Q: What does PBEsol give for cubic InNi2 (Fd-3m)?
A: The ΔH_f is 0.0 eV atom⁻¹.

Task: estimate the r²SCAN result for rhombohedral Cd2Mg5Se7 (R3m).
Answer: ΔH_f -1.3 eV atom⁻¹

Q: What does RPA@r²SCAN give for beta-CCuNS (R3m)?
A: The ΔH_f is 0.1 eV atom⁻¹.

Q: What does r²SCAN give for tetragonal BiSbTl2 (I-42d)?
A: The ΔH_f is 0.1 eV atom⁻¹.